At the transition-state theory with Eckart tunneling on ωB97M-V//ωB97X-D3(BJ) level, the gas-phase reaction MoH2Cp2 + HOSiH2OSiH2OH → MoH(OSiH2OSiH2OH)Cp2 + H2 (path: direct proton transfer from the second OH; second reactant: a molecular model of a pair of neighbouring silanols; surface modeled: silica) (remark: not checked against measurements) shows a decadic logarithm of the fraction of reactive collisions in the infinite-pressure limit at 100 °C of -28.7, a decadic logarithm of the fraction of reactive collisions in the infinite-pressure limit at 200 °C of -24.1, a decadic logarithm of the fraction of reactive collisions in the infinite-pressure limit at 300 °C of -21.1 and a decadic logarithm of the fraction of reactive collisions in the infinite-pressure limit at 400 °C of -19.0. At the transition-state theory with Eckart tunneling on ωB97M-V//ωB97X-D3(BJ) level, the gas-phase ligand exchange Rh(C2H4)2(acac) + GeH4 → RhH(C2H4)2 + GeH3OC(CH3)(CHC(CH3)(O)) (acac: acetylacetonate) (remark: not checked against measurements; a far lower saddle may exist) shows a decadic logarithm of the fraction of reactive collisions in the infinite-pressure limit at 100 °C of -22.3, a decadic logarithm of the fraction of reactive collisions in the infinite-pressure limit at 200 °C of -18.5, a decadic logarithm of the fraction of reactive collisions in the infinite-pressure limit at 300 °C of -15.9 and a decadic logarithm of the fraction of reactive collisions in the infinite-pressure limit at 400 °C of -14.1. According to transition-state theory with Eckart tunneling on ωB97M-V//ωB97X-D3(BJ), the gas-phase reaction Ru(C2H5)Cp(CO)2 + Si(O)(OSiH3)2 → Ru(OSi(OSiH3)2(CH2CH3))Cp(CO)2 (second reactant: a molecular model of a silanone, which is an Si=O; surface modeled: silica) (remark: not checked against measurements; overstated, as the saddle lies below the reactants) has a decadic logarithm of the fraction of reactive collisions in the infinite-pressure limit at 100 °C of -6.5, a decadic logarithm of the fraction of reactive collisions in the infinite-pressure limit at 200 °C of -6.6, a decadic logarithm of the fraction of reactive collisions in the infinite-pressure limit at 300 °C of -6.7 and a decadic logarithm of the fraction of reactive collisions in the infinite-pressure limit at 400 °C of -6.7. At the transition-state theory with Eckart tunneling on ωB97M-V//ωB97X-D3(BJ) level, oxygen atom transfer between IrH(PF3)3 and N2O to give IrH(O)(PF3)3 and N2 in the gas phase (remark: this method missed its lab check on rates; needs a change of spin, so may be far slower; strong spin-orbit coupling is left out; a far lower saddle may exist) shows a base-10 logarithm of the high-pressure-limit probability of reaction per collision on the singlet potential energy surface at 100 °C of -25.8, a base-10 logarithm of the high-pressure-limit probability of reaction per collision on the singlet potential energy surface at 200 °C of -21.3, a base-10 logarithm of the high-pressure-limit probability of reaction per collision on the singlet potential energy surface at 300 °C of -18.4 and a base-10 logarithm of the high-pressure-limit probability of reaction per collision on the singlet potential energy surface at 400 °C of -16.3. At the transition-state theory with Eckart tunneling on ωB97M-V//ωB97X-D3(BJ) level, SiH2I2 + HN(CH3)2 → SiHI2N(CH3)2 + H2 (gas-phase protonolysis) (remark: this method missed its lab check on rates) shows a decadic logarithm of the fraction of reactive collisions in the infinite-pressure limit at 100 °C of -20.7, a decadic logarithm of the fraction of reactive collisions in the infinite-pressure limit at 200 °C of -17.7, a decadic logarithm of the fraction of reactive collisions in the infinite-pressure limit at 300 °C of -15.6 and a decadic logarithm of the fraction of reactive collisions in the infinite-pressure limit at 400 °C of -14.1. According to transition-state theory with Eckart tunneling on ωB97M-V//ωB97X-D3(BJ), the gas-phase protolysis SiHCl2CH3 + HCl → SiHCl3 + CH4 (remark: this method missed its lab check on rates) has a decadic logarithm of the fraction of reactive collisions in the infinite-pressure limit at 100 °C of -30.2, a decadic logarithm of the fraction of reactive collisions in the infinite-pressure limit at 200 °C of -24.7, a decadic logarithm of the fraction of reactive collisions in the infinite-pressure limit at 300 °C of -21.1 and a decadic logarithm of the fraction of reactive collisions in the infinite-pressure limit at 400 °C of -18.6. At the transition-state theory with Eckart tunneling on ωB97M-V//ωB97X-D3(BJ) level, the gas-phase metathesis reaction Sb(N(CH3)2)3 + BH3 ⟶ SbH(N(CH3)2)2 + BH2N(CH3)2 (remark: not checked against measurements; in ωB97M-V at 300 °C it's limited by collisions, so only an upper bound; overstated, as the saddle lies below the reactants) shows a decadic logarithm of the fraction of reactive collisions in the infinite-pressure limit at 100 °C of 0.0, a decadic logarithm of the fraction of reactive collisions in the infinite-pressure limit at 200 °C of 0.0, a decadic logarithm of the fraction of reactive collisions in the infinite-pressure limit at 300 °C of 0.0 and a decadic logarithm of the fraction of reactive collisions in the infinite-pressure limit at 400 °C of 0.0. At the transition-state theory with Eckart tunneling on ωB97M-V//ωB97X-D3(BJ) level, the metathesis reaction AlH2Cl + SiH4 → AlH3 + SiH3Cl in the gas phase (remark: not checked against measurements) shows a decadic logarithm of the fraction of reactive collisions in the infinite-pressure limit at 100 °C of -14.8, a decadic logarithm of the fraction of reactive collisions in the infinite-pressure limit at 200 °C of -12.4, a decadic logarithm of the fraction of reactive collisions in the infinite-pressure limit at 300 °C of -10.8 and a decadic logarithm of the fraction of reactive collisions in the infinite-pressure limit at 400 °C of -9.6.